First-principles data

r2SCAN on HSE06 geometries predicts that nitrogen substituting for oxygen adjacent to gallium substituting for zirconium in monoclinic zirconium oxide (charge +1, spin 1/2, on the O site with 3 Zr at a mean 2.09 Å, about C1 symmetry, nucleus: Zr with 6 O at 2.03 to 2.30 Å and 1 N at 2.23 Å, 2.23 Å from the atom with the most spin) (remark: this charge is never the stable one; the isotropic part lacks core polarization; in a test radical the isotropic part was over 25% off the all-electron value) has an axial ⁹¹Zr hyperfine coupling b (A∥ = a + 2b) of 0.50 MHz.